* AlInB2N4 in Cm: PBEsol volume 10.0 Å³ per atom